Task: estimate the DFT (r2SCAN) result for Ti6MoSn (#200).
Answer: density 6.041 g/cc, avg. NN distance rNN 2.587 angstrom, lattice constant a 5.167 angstrom and average nearest-neighbor distance at the 14-coordinate Ti site 3.003 angstrom

Task: estimate the DFT (r2SCAN) result for BaLi2SiTe3Se (#8).
Answer: transverse acoustic velocity vT in polycrystalline form 1.857 km/s and elastic-constant Debye temperature TD 197.7 K